transition-state theory on HSE06//r2SCAN+rVV10 with r2SCAN+rVV10's prefactor predicts that one adsorbed zinc atom on a dimerized Si(100)-(2×1) surface whose dimer atoms each carry a single chlorine atom (remark: the same calculation in r2SCAN+rVV10 missed its lab check on barriers) has a per-path rate constant for hopping in the lowest-barrier direction at 25 °C of 290000 s⁻¹, a per-path rate constant for hopping in the lowest-barrier direction at 100 °C of 7.6e+06 s⁻¹, a per-path rate constant for hopping in the lowest-barrier direction at 250 °C of 3.1e+08 s⁻¹ and a per-path rate constant for hopping in the lowest-barrier direction at 400 °C of 2.4e+09 s⁻¹.
RPBE predicts that Cl at the coincidence interface of Ru(0001) with β-Si3N4(0001) (one solute atom per 1.58 nm², matched at 25:3 surface cells, rotated by 30°, Si3N4 strained by 2.6% and 2.6%) (remark: the same calculation in r2SCAN missed its lab check; an idealized interface, with no sites tried inside the Si3N4; the fracture surfaces are metastable) has a change in Griffith work of interfacial separation per solute atom (Rice-Wang, negative if embrittling), solute on the ruthenium fracture surface of -2.95 eV.